Calculated properties

crystal & space group & system & functional & remark & result \\
\hline
HgTeSe2 & - & sheet & HSE06 & - & electron affinity χ 3.71 eV \\
Hf3GeO8 & P2/m, #10 & neutral antisite Ge on the Hf sublattice (site 2 of 2), 24-atom supercell, referenced to the pure elements & HSE06 & doubtful & E_f 6.52 eV \\